Q: What does RPBE on r2SCAN geometries give for one impact of a neutral 50 eV Ne atom on fluorinated (-111) surface of monoclinic HfO2 with 18.3 fluorine atoms per square nanometer (impinging along the normal, aimed 0.1 Å from the highest Hf, with the line 0.54 Å from an F atom 1.8 Å over the top and 0.10 Å from an Hf atom in the top level, surface at 0 K, at maximum projectile force) (remark: not checked against measurements; one trajectory, not a mean)?
A: The potential energy relative to the slab at rest and the projectile at infinity is 19.89 eV.

Task: estimate the RPBE on r2SCAN geometries result for one impact of a neutral 25 eV Xe atom on Si(100)-(2×1), with one Cl on each dimer atom (incident along the normal, aimed at a point 0.1 Å from the highest Si atom, on a line that passes 0.75 Å from Cl 1.9 Å above the top and 0.10 Å from Si at the top, slab at 0 K, at the moment of the greatest force on the projectile) (remark: not checked against measurements; one trajectory, not a mean).
Answer: potential energy relative to the slab at rest and the projectile at infinity 6.67 eV

Task: estimate the r2SCAN result for one impact of a neutral 25 eV Kr atom on adsorbate-free Ru(0001) (normal incidence, impact line 0.77 Å from a top Ru atom and 1.30 Å from another Ru atom 2.0 Å below the top, slab at 0 K, at peak force on the projectile) (remark: not checked against measurements; one trajectory, not a mean).
Answer: potential energy relative to the slab at rest and the projectile at infinity 12.90 eV

Q: What does RPBE on r2SCAN geometries give for one impact of a neutral 50 eV Ar atom on (0001) surface of α-quartz SiO2 with 9.7 geminal silanols per nm², after 9.7 OH/nm² have been substituted by Cl (impinging along the normal, aimed 0.1 Å from the highest Si, with the line 1.31 Å from an Cl atom 1.5 Å over the top and 0.10 Å from an Si atom in the top level, surface at 0 K, at maximum projectile force) (remark: not checked against measurements; one trajectory, not a mean)?
A: The potential energy relative to the slab at rest and the projectile at infinity is 18.40 eV.